DFT results

gas-phase ion-pair formation e⁻ + SrMe2 → SrMe⁺ + CH3⁻ + e⁻ by B2GP-PLYP-D3(BJ)//ωB97X-D3(BJ) (remark: not checked against measurements) -> thermochemical threshold energy at 0 K 7.08 eV
gas-phase dissociative ionization e⁻ + SiH3(NEt2) → SiH3⁺ + NEt2 + 2 e⁻ by CCSD(T)//ωB97X-D3(BJ) (remark: not checked against measurements) -> thermochemical threshold energy at 0 K 11.88 eV
gas-phase ion-pair formation e⁻ + SiCl2(py) → SiCl(py)⁺ + Cl⁻ + e⁻, py: pyridine by ωB97M-V//ωB97X-D3(BJ) (remark: not checked against measurements) -> thermochemical threshold energy at 0 K 6.36 eV
gas-phase dissociative ionization e⁻ + AlH(NMe3) → Al(NMe3) + H⁺ + 2 e⁻ by PBE0-D3(BJ)//ωB97X-D3(BJ) (remark: not checked against measurements) -> thermochemical threshold energy at 0 K 16.56 eV
NiCl2⁻ + C2H4⁺ ion-pair channel of gas-phase NiCl2(C2H4) under electron impact by ωB97M-V//ωB97X-D3(BJ) (remark: not checked against measurements) -> thermochemical threshold energy at 0 K 7.87 eV
gas-phase dissociative electron attachment e⁻ + SnCl2(OEt) → SnCl(OEt) + Cl⁻ by PBE0-D3(BJ)//ωB97X-D3(BJ) (remark: not checked against measurements) -> thermochemical threshold energy at 0 K -1.63 eV
gas-phase DEA reaction C2F + e⁻ → C2 + F⁻, parent molecule: fluoroethynyl radical by r2SCAN-D4//ωB97X-D3(BJ) (remark: not checked against measurements) -> thermochemical threshold energy at 0 K 1.68 eV
dissociative ionization of gas-phase TiCl3(NH2) by electron impact to give TiCl2(NH2)⁺ + Cl + 2e⁻ by B2GP-PLYP-D3(BJ)//ωB97X-D3(BJ) (remark: not checked against measurements) -> thermochemical threshold energy at 0 K 12.04 eV